Relaxed structures from a DFT study of a free-standing 1.4 nm thick (11-20) film of Ni2Al3 (P-3m1); 7 atomic layers

They can include metastable forms, forms that only their symmetry keeps from distorting, and reference structures, such as a clean host or a free molecule. Many lattices were held, and may come from another functional.

A film (21 Al and 14 Ni atoms), relaxed in PBEsol:
35
Lattice="4.8657 0 0 0 6.9292 0 0 0 27" pbc="T T F"
Al 0 0 7.445
Al 3.143 2.342 7.488
Al 1.722 4.587 7.488
Ni 0.688 2.328 7.565
Ni 4.178 4.601 7.565
Ni 4.15 1.136 9.509
Al 1.713 1.159 9.468
Al 0 3.465 9.514
Ni 0.716 5.793 9.509
Al 3.153 5.77 9.468
Al 0 0 11.502
Ni 0.712 2.309 11.496
Al 3.148 2.307 11.499
Al 1.717 4.623 11.499
Ni 4.154 4.62 11.496
Al 1.714 1.158 13.5
Ni 4.155 1.16 13.5
Al 0 3.465 13.5
Ni 0.71 5.769 13.5
Al 3.152 5.772 13.5
Al 0 0 15.498
Ni 0.712 2.309 15.504
Al 3.148 2.307 15.501
Al 1.717 4.623 15.501
Ni 4.154 4.62 15.504
Ni 4.15 1.136 17.491
Al 1.713 1.159 17.532
Al 0 3.465 17.486
Ni 0.716 5.793 17.491
Al 3.153 5.77 17.532
Ni 0.688 2.328 19.435
Ni 4.178 4.601 19.435
Al 3.143 2.342 19.512
Al 1.722 4.587 19.512
Al 0 0 19.555

A film (21 Al and 14 Ni atoms), relaxed in r2SCAN:
35
Lattice="4.8657 0 0 0 6.9292 0 0 0 27" pbc="T T F"
Al 0 0 7.458
Al 3.144 2.347 7.503
Al 1.722 4.582 7.503
Ni 0.69 2.326 7.565
Ni 4.176 4.603 7.565
Ni 4.144 1.139 9.508
Al 1.708 1.156 9.467
Al 0 3.465 9.514
Ni 0.722 5.79 9.508
Al 3.158 5.774 9.467
Al 0 0 11.497
Ni 0.716 2.308 11.498
Al 3.152 2.305 11.495
Al 1.714 4.624 11.495
Ni 4.15 4.621 11.498
Al 1.711 1.156 13.5
Ni 4.153 1.16 13.5
Al 0 3.465 13.5
Ni 0.712 5.769 13.5
Al 3.154 5.773 13.5
Al 0 0 15.503
Ni 0.716 2.308 15.502
Al 3.152 2.305 15.505
Al 1.714 4.624 15.505
Ni 4.15 4.621 15.502
Ni 4.144 1.139 17.492
Al 1.708 1.156 17.533
Al 0 3.465 17.486
Ni 0.722 5.79 17.492
Al 3.158 5.774 17.533
Ni 0.69 2.326 19.435
Ni 4.176 4.603 19.435
Al 0 0 19.542
Al 3.144 2.347 19.497
Al 1.722 4.582 19.497
